Simulation summary

At the DFT (PBEsol) level, a neutral In-on-B antisite (site 2 of 2) in InGaB2N4 in I-4 (32-atom cell, from the pure elements) shows an E_form of 5.5 eV.
At the SevenNet-0 (machine-learned potential) level, a neutral Sn-on-Ge antisite (site 1 of 2) in SnGeSiN4 in Pm (28-atom cell, from the pure elements) shows an E_form of 1.4 eV.
According to DFT (PBEsol), a neutral Hf vacancy defect (v_{Hf}) in Co7Ge6Hf4 in Im-3m (pure-element reservoirs, 34-atom supercell) has an E_form of 3.3 eV.
At the DFT (r2SCAN) level, a neutral H interstitial defect (H_{i}) in Ba2NbO6Ti in P4/mmm (pure-element reservoirs, 30-atom supercell) shows an E_form of 1.5 eV.